1. acetic acid adsorbed on Si(100)-(2×1), with one Br on each dimer atom, coverage 0.85 per nm², intact: r²SCAN+rVV10 (remark: not checked against measurements) adsorption energy (negative if bound) -0.32 eV